Computed values

Within ωB97M-V/C-PCM//B3LYP-D4, the aqueous cleavage of the Sn-O bond of Sn(OH)3-OSn(OH)3 (a cluster model of SnO2) by water (helped by NH3) (3 further explicit waters, etchant at 1 mol/L, hydrolysis) (remark: this method missed its lab check; includes the metal's uptake of water; the metal may hold too few waters; forms with a further bridge, which can be much lower, were left out) is found to have a Gibbs energy of the reactant complex relative to the separated reactants (25 °C) of -134.2 kJ/mol, a Gibbs energy of the transition state relative to the separated reactants (Sn-O breaks, 25 °C) of -90.7 kJ/mol and a Gibbs energy of the product complex relative to the separated reactants (25 °C) of -88.2 kJ/mol.
Within ωB97M-V/SMD//B3LYP-D4, the aqueous cleavage of the Si-N bond of Si(OH)F2-NHSiH3 (a cluster model of silicon nitride) by HF with H3PO4 (3 further explicit waters, etchant at 1 mol/L, its parts already together, associative path) (remark: this method missed its lab check) is found to have a Gibbs energy of the reactant complex relative to the separated reactants (25 °C) of 26.3 kJ/mol, a Gibbs energy of the first transition state relative to the separated reactants (Si-F forms, 25 °C) of 39.8 kJ/mol, a Gibbs energy of the first intermediate relative to the separated reactants (adduct, 25 °C) of 5.0 kJ/mol, a Gibbs energy of the second transition state relative to the separated reactants (H transfer, 25 °C) of 14.3 kJ/mol, a Gibbs energy of the second intermediate relative to the separated reactants (adduct, 25 °C) of -20.6 kJ/mol and a Gibbs energy of the product complex relative to the separated reactants (25 °C) of -48.0 kJ/mol.
Within ωB97M-V/C-PCM//B3LYP-D4, the aqueous cleavage of the Si-H bond of SiH2(NH2)-H (a cluster model of hydrogen-rich nitride or polysilazane) by HF2⁻ (3 further explicit waters, etchant at 1 mol/L, associative path) (remark: this method missed its lab check) is found to have a Gibbs energy of the reactant complex relative to the separated reactants (25 °C) of 43.8 kJ/mol, a Gibbs energy of the first transition state relative to the separated reactants (Si-F forms, 25 °C) of 50.0 kJ/mol, a Gibbs energy of the first intermediate relative to the separated reactants (adduct, 25 °C) of -24.4 kJ/mol, a Gibbs energy of the second transition state relative to the separated reactants (Si-F forms, 25 °C) of 10.9 kJ/mol, a Gibbs energy of the second intermediate relative to the separated reactants (adduct, 25 °C) of -9.7 kJ/mol and a Gibbs energy of the third transition state relative to the separated reactants (Si-H breaks, 25 °C) of 38.1 kJ/mol.
the attack of HF2⁻ in water that breaks the Si-Si bond of Si(OSiH3)(SiH3)2-SiH3 (a model cluster for native-oxide-covered silicon) (associative attack at 1 molar etchant, with 3 more water molecules included explicitly) was studied in PBE0-D3(BJ)/SMD//B3LYP-D4 (remark: this method missed its lab check), where its Gibbs energy of the reactant complex relative to the separated reactants (25 °C) equals 32.7 kJ/mol, its Gibbs energy of the first transition state relative to the separated reactants (Si-F forms and 2 H transfers, 25 °C) equals 57.9 kJ/mol, its Gibbs energy of the first intermediate relative to the separated reactants (adduct, 25 °C) equals 54.9 kJ/mol, its Gibbs energy of the second intermediate relative to the separated reactants (with the bond broken and a new group on the center, 25 °C) equals 86.2 kJ/mol and its Gibbs energy of the product complex relative to the separated reactants (25 °C) equals -51.6 kJ/mol.
the aqueous cleavage of the Hf-O bond of Hf(OH)3-OAl(OH)2(H2O) (a cluster model of doped or mixed HfO2) by H3PO4 (3 additional explicit waters, etchant concentration 1 mol/L, via initial coordination of the entering group to the metal) was studied in ωB97M-V/C-PCM//B3LYP-D4 (remark: this method missed its lab check; includes the metal's uptake of water; the metal may hold too few waters; forms with a further bridge, which can be much lower, were left out), where its Gibbs energy of the reactant complex relative to the separated reactants (25 °C) equals -112.2 kJ/mol, its Gibbs energy of the first transition state relative to the separated reactants (Hf-O forms, 25 °C) equals -86.0 kJ/mol, its Gibbs energy of the intermediate relative to the separated reactants (with the bond whole and a new group other than water on the metal, 25 °C) equals -157.5 kJ/mol, its Gibbs energy of the second transition state relative to the separated reactants (Hf-O breaks, 25 °C) equals -111.0 kJ/mol and its Gibbs energy of the product complex relative to the separated reactants (25 °C) equals -149.2 kJ/mol.
the aqueous cleavage of the Ge-O bond of Ge(GeH3)3-OGeH3 (a cluster model of germanium's native oxide) by HF with H3O⁺ (3 additional explicit water molecules, 1 M preassociated etchant, associative pathway) was studied in r²SCAN-D4/SMD//B3LYP-D4 (remark: this method missed its lab check; a structure keeps a stray imaginary mode), where its Gibbs energy of the reactant complex relative to the separated reactants (25 °C) equals 6.2 kJ/mol.
Within LC-ωPBE-D3(BJ)/SMD//B3LYP-D4, Si–N bond rupture upon H2SO4 attack on the silicon nitride model compound Si(OH)3-NH2 in aqueous media (3 additional explicit water molecules, 1 M preassociated etchant, associative pathway) (remark: this method missed its lab check) is found to have a Gibbs energy of the reactant complex relative to the separated reactants (25 °C) of -22.9 kJ/mol.
the aqueous cleavage of the Mo-O bond of MoO2(OH)-OMoO2OH (a cluster model of MoO3) by H2SO4 (3 further explicit waters, etchant at 1 mol/L, its parts already together, a path on which the metal first binds the new group) was studied in ωB97M-V/C-PCM//B3LYP-D4 (remark: this method missed its lab check; includes the metal's uptake of water; the metal may hold too few waters; forms with a further bridge, which can be much lower, were left out), where its Gibbs energy of the reactant complex relative to the separated reactants (25 °C) equals -15.3 kJ/mol, its Gibbs energy of the first transition state relative to the separated reactants (Mo-O forms, 25 °C) equals -27.4 kJ/mol, its Gibbs energy of the first intermediate relative to the separated reactants (with the bond whole and a new group other than water on the metal, 25 °C) equals -43.4 kJ/mol, its Gibbs energy of the second transition state relative to the separated reactants (H transfer, 25 °C) equals -14.0 kJ/mol, its Gibbs energy of the second intermediate relative to the separated reactants (with the bond whole and a new group other than water on the metal, 25 °C) equals -13.4 kJ/mol and its Gibbs energy of the third transition state relative to the separated reactants (Mo-O breaks, 25 °C) equals 7.2 kJ/mol.
Within ωB97M-V/C-PCM//B3LYP-D4, Si-H bond scission in SiH2(SiH3)-H by HF plus H3O⁺ in aqueous solution (model of silicon) (3 extra explicit H2O, [preassociated etchant] = 1 M, direct route, no adduct) (remark: this method missed its lab check) is found to have a Gibbs energy of the reactant complex relative to the separated reactants (25 °C) of 40.3 kJ/mol, a Gibbs energy of the transition state relative to the separated reactants (Si-F forms, Si-H breaks and 3 H transfers, 25 °C) of 110.1 kJ/mol and a Gibbs energy of the product complex relative to the separated reactants (25 °C) of -42.9 kJ/mol.
Si-N bond breaking at Si(NH2)2-NH of the Si(NH2)2NH(SiH2NH)3 ring, a model cluster for silicon nitride, by HF in the presence of H3O⁺ in water (3 additional explicit water molecules, 1 M preassociated etchant, associative pathway) was studied in LC-ωPBE-D3(BJ)/SMD//B3LYP-D4 (remark: this method missed its lab check), where its Gibbs energy of the reactant complex relative to the separated reactants (25 °C) equals -38.9 kJ/mol, its Gibbs energy of the first transition state relative to the separated reactants (Si-O forms, 25 °C) equals -20.3 kJ/mol, its Gibbs energy of the first intermediate relative to the separated reactants (adduct, 25 °C) equals -49.5 kJ/mol, its Gibbs energy of the second transition state relative to the separated reactants (2 H transfers, 25 °C) equals -44.0 kJ/mol, its Gibbs energy of the second intermediate relative to the separated reactants (adduct, 25 °C) equals -81.1 kJ/mol and its Gibbs energy of the third transition state relative to the separated reactants (3 H transfers, 25 °C) equals -56.2 kJ/mol.
Within LC-ωPBE-D3(BJ)/SMD//B3LYP-D4, aqueous H2O2/HF oxidation of the Si-H bond, with Si(OSiH3)2(SiH3)-H as a cluster model of the native oxide of silicon (microsolvated by 3 additional waters, 1 M etchant with its components preassociated, oxidation via a stepwise route) (remark: this method missed its lab check) is found to have a Gibbs energy of the reactant complex relative to the separated reactants (25 °C) of 32.2 kJ/mol, a Gibbs energy of the intermediate relative to the separated reactants (adduct, 25 °C) of 68.6 kJ/mol, a Gibbs energy of the second transition state relative to the separated reactants (H-O forms, Si-H breaks, O-O breaks and H transfer, 25 °C) of 144.9 kJ/mol and a Gibbs energy of the product complex relative to the separated reactants (25 °C) of -438.1 kJ/mol.
aqueous Ge-Ge bond cleavage of GeH-Ge by HF2⁻, ten-atom germanium cage capped with H, corner site, as on the (111) face (cluster model) (3 extra explicit H2O, [etchant] = 1 M, direct route, no adduct) was studied in LC-ωPBE-D3(BJ)/SMD//B3LYP-D4 (remark: this method missed its lab check), where its Gibbs energy of the reactant complex relative to the separated reactants (25 °C) equals 23.1 kJ/mol, its Gibbs energy of the intermediate relative to the separated reactants (with the bond broken and a new group on the center, 25 °C) equals 167.9 kJ/mol, its Gibbs energy of the second transition state relative to the separated reactants (H transfer, 25 °C) equals 159.9 kJ/mol and its Gibbs energy of the product complex relative to the separated reactants (25 °C) equals 64.1 kJ/mol.
the aqueous oxidation of the Ge-Ge bond of GeH(OH)2-GeH3 (a cluster model of germanium) by H2O2 with HCl (3 further explicit waters, etchant at 1 mol/L, its parts already together, multistep oxidation) was studied in ωB97M-V/C-PCM//B3LYP-D4 (remark: this method missed its lab check), where its Gibbs energy of the reactant complex relative to the separated reactants (25 °C) equals 8.2 kJ/mol, its Gibbs energy of the first transition state relative to the separated reactants (Ge-O forms and 2 H transfers, 25 °C) equals 53.9 kJ/mol, its Gibbs energy of the intermediate relative to the separated reactants (adduct, 25 °C) equals 30.7 kJ/mol and its Gibbs energy of the product complex relative to the separated reactants (25 °C) equals -369.8 kJ/mol.
the aqueous-phase reaction Si(CH2OH)(OH)2-OSiH3 + HF + H3O⁺ breaking the Si-O bond (cluster model of a low-k film or silane monolayer) (3 additional explicit water molecules, 1 M preassociated etchant, associative pathway) was studied in r²SCAN-D4/SMD//B3LYP-D4 (remark: this method missed its lab check), where its Gibbs energy of the reactant complex relative to the separated reactants (25 °C) equals 8.8 kJ/mol, its Gibbs energy of the first transition state relative to the separated reactants (Si-F forms and H transfer, 25 °C) equals 40.1 kJ/mol, its Gibbs energy of the first intermediate relative to the separated reactants (adduct, 25 °C) equals 35.3 kJ/mol, its Gibbs energy of the second intermediate relative to the separated reactants (adduct, 25 °C) equals 24.9 kJ/mol and its Gibbs energy of the product complex relative to the separated reactants (25 °C) equals 5.2 kJ/mol.
Ge-O bond breaking by H2O in the water-solvated Ge(OH)3-OGe(OH)3 cluster model of GeO2 (4 additional explicit water molecules, pure water, associative mechanism) was studied in ωB97M-V/C-PCM//B3LYP-D4 (remark: this method missed its lab check), where its Gibbs energy of the reactant complex relative to the separated reactants (25 °C) equals 11.7 kJ/mol, its Gibbs energy of the first intermediate relative to the separated reactants (adduct, 25 °C) equals 24.9 kJ/mol, its Gibbs energy of the second intermediate relative to the separated reactants (adduct, 25 °C) equals 59.3 kJ/mol, its Gibbs energy of the third intermediate relative to the separated reactants (adduct, 25 °C) equals 31.9 kJ/mol and its Gibbs energy of the product complex relative to the separated reactants (25 °C) equals 17.6 kJ/mol.
Si–N bond cleavage in the silicon nitride cluster model Si(NHSiH3)(OH)2-NHSiH3 by F⁻ with NH4⁺ in aqueous solution (3 additional explicit water molecules, 1 M preassociated etchant, associative pathway) was studied in LC-ωPBE-D3(BJ)/SMD//B3LYP-D4 (remark: this method missed its lab check), where its Gibbs energy of the reactant complex relative to the separated reactants (25 °C) equals 22.1 kJ/mol, its Gibbs energy of the first transition state relative to the separated reactants (Si-F forms, 25 °C) equals 47.0 kJ/mol, its Gibbs energy of the first intermediate relative to the separated reactants (adduct, 25 °C) equals 33.2 kJ/mol, its Gibbs energy of the second transition state relative to the separated reactants (H transfer, 25 °C) equals 42.6 kJ/mol, its Gibbs energy of the second intermediate relative to the separated reactants (adduct, 25 °C) equals 24.9 kJ/mol and its Gibbs energy of the third transition state relative to the separated reactants (Si-N breaks, 25 °C) equals 33.9 kJ/mol.
Within ωB97M-V/SMD//B3LYP-D4, the aqueous cleavage of the Ge-O bond of Ge(OGeH3)2(OH)-OGeH3 (a cluster model of GeO2) by OH⁻ (3 further explicit waters, etchant at 1 mol/L, associative path) (remark: this method missed its lab check) is found to have a Gibbs energy of the reactant complex relative to the separated reactants (25 °C) of -3.7 kJ/mol, a Gibbs energy of the first transition state relative to the separated reactants (Ge-O forms and 2 H transfers, 25 °C) of 36.9 kJ/mol, a Gibbs energy of the intermediate relative to the separated reactants (adduct, 25 °C) of -5.5 kJ/mol, a Gibbs energy of the second transition state relative to the separated reactants (Ge-O breaks, 25 °C) of 28.9 kJ/mol and a Gibbs energy of the product complex relative to the separated reactants (25 °C) of 3.7 kJ/mol.
Within LC-ωPBE-D3(BJ)/SMD//B3LYP-D4, the aqueous cleavage of the Si-O bond of Si(OH)2-O in the ring Si(OH)2O(SiH2O)4 (a cluster model of SiO2) by HF with H3PO4 (3 additional explicit water molecules, 1 M preassociated etchant, associative pathway) (remark: this method missed its lab check) is found to have a Gibbs energy of the reactant complex relative to the separated reactants (25 °C) of 6.4 kJ/mol, a Gibbs energy of the first transition state relative to the separated reactants (Si-F forms and H transfer, 25 °C) of 44.6 kJ/mol, a Gibbs energy of the first intermediate relative to the separated reactants (adduct, 25 °C) of 24.0 kJ/mol, a Gibbs energy of the second intermediate relative to the separated reactants (adduct, 25 °C) of 26.5 kJ/mol, a Gibbs energy of the third transition state relative to the separated reactants (Si-O breaks, 25 °C) of 35.6 kJ/mol and a Gibbs energy of the product complex relative to the separated reactants (25 °C) of 10.6 kJ/mol.
Si-O bond breaking by H2PO4⁻ in the water-solvated Si(CH3)2(OH)-OSiH3 cluster model of a low-permittivity organosilicate (associative attack at 1 molar etchant, with 3 more water molecules included explicitly) was studied in PBE0-D3(BJ)/SMD//B3LYP-D4 (remark: this method missed its lab check), where its Gibbs energy of the reactant complex relative to the separated reactants (25 °C) equals 8.9 kJ/mol, its Gibbs energy of the first intermediate relative to the separated reactants (adduct, 25 °C) equals 91.0 kJ/mol, its Gibbs energy of the second transition state relative to the separated reactants (H transfer, 25 °C) equals 94.5 kJ/mol, its Gibbs energy of the second intermediate relative to the separated reactants (adduct, 25 °C) equals 72.0 kJ/mol, its Gibbs energy of the third transition state relative to the separated reactants (Si-O breaks, 25 °C) equals 97.6 kJ/mol and its Gibbs energy of the product complex relative to the separated reactants (25 °C) equals 15.8 kJ/mol.
hydrolytic Si–O bond scission by water alone in aqueous Si(OH)3-OTi(OH)3 (a molecular model of titanium silicate) (3 additional explicit water molecules, pure water, associative mechanism) was studied in ωB97M-V/C-PCM//B3LYP-D4 (remark: this method missed its lab check; includes the metal's uptake of water; the metal may hold too few waters; forms with a further bridge, which can be much lower, were left out), where its Gibbs energy of the reactant complex relative to the separated reactants (25 °C) equals -16.3 kJ/mol, its Gibbs energy of the first transition state relative to the separated reactants (Si-O forms and H transfer, 25 °C) equals 44.1 kJ/mol, its Gibbs energy of the intermediate relative to the separated reactants (adduct, 25 °C) equals 36.6 kJ/mol, its Gibbs energy of the second transition state relative to the separated reactants (Si-O breaks, 25 °C) equals 54.0 kJ/mol and its Gibbs energy of the product complex relative to the separated reactants (25 °C) equals 16.1 kJ/mol.
the aqueous cleavage of the Si-N bond of Si(NHSiH3)(OH)2-NHSiH3 (a cluster model of silicon nitride) by H3PO4 with H3O⁺ (3 further explicit waters, etchant at 1 mol/L, its parts already together, associative path) was studied in ωB97M-V/SMD//B3LYP-D4 (remark: this method missed its lab check), where its Gibbs energy of the reactant complex relative to the separated reactants (25 °C) equals 21.0 kJ/mol, its Gibbs energy of the first transition state relative to the separated reactants (Si-O forms, 25 °C) equals 24.8 kJ/mol, its Gibbs energy of the first intermediate relative to the separated reactants (adduct, 25 °C) equals -2.0 kJ/mol, its Gibbs energy of the second intermediate relative to the separated reactants (adduct, 25 °C) equals 2.1 kJ/mol, its Gibbs energy of the second transition state relative to the separated reactants (Si-N breaks, 25 °C) equals 13.0 kJ/mol and its Gibbs energy of the product complex relative to the separated reactants (25 °C) equals -45.5 kJ/mol.
Within PBE0-D3(BJ)/SMD//B3LYP-D4, Si–Si bond cleavage in the silicon cluster model Si(SiH3)3-SiH3 by HF2⁻ in the presence of NH4⁺ in aqueous solution (3 extra explicit H2O, [preassociated etchant] = 1 M, direct route, no adduct) (remark: this method missed its lab check) is found to have a Gibbs energy of the reactant complex relative to the separated reactants (25 °C) of 31.2 kJ/mol, a Gibbs energy of the transition state relative to the separated reactants (Si-F forms, Si-Si breaks and H transfer, 25 °C) of 145.7 kJ/mol and a Gibbs energy of the product complex relative to the separated reactants (25 °C) of 6.5 kJ/mol.
the H2O2/HF(aq) oxidation of SiF3-H (Si-H bond) (microsolvated by 3 additional waters, 1 M etchant with its components preassociated, oxidation via a stepwise route) was studied in LC-ωPBE-D3(BJ)/SMD//B3LYP-D4 (remark: this method missed its lab check), where its Gibbs energy of the reactant complex relative to the separated reactants (25 °C) equals 27.5 kJ/mol, its Gibbs energy of the first transition state relative to the separated reactants (Si-O forms and H transfer, 25 °C) equals 36.6 kJ/mol, its Gibbs energy of the intermediate relative to the separated reactants (adduct, 25 °C) equals 24.2 kJ/mol, its Gibbs energy of the second transition state relative to the separated reactants (H-O forms, Si-H breaks and O-O breaks, 25 °C) equals 96.5 kJ/mol and its Gibbs energy of the product complex relative to the separated reactants (25 °C) equals -480.2 kJ/mol.
the aqueous cleavage of the Ge-Ge bond of GeH(GeH3)2-GeH3 (a cluster model of germanium) by HF with H3O⁺ (3 further explicit waters, etchant at 1 mol/L, its parts already together, dissociative path) was studied in r²SCAN-D4/SMD//B3LYP-D4 (remark: this method missed its lab check; a structure keeps a stray imaginary mode), where its Gibbs energy of the reactant complex relative to the separated reactants (25 °C) equals 29.3 kJ/mol.